Calculated properties

Q: What does LDA give for trigonal Mg$_{2}$Al$_{2}$Se$_{3}$Te$_{2}$ (space group P-3m1, no. 164)?
A: The formation energy is -0.9 eV per atom.

Task: estimate the PET-MAD-S 1.6 (machine-learned potential) result for hexagonal Cd$_{2}$SrBr$_{6}$ (space group P-62m, no. 189).
Answer: formation energy -1.4 eV per atom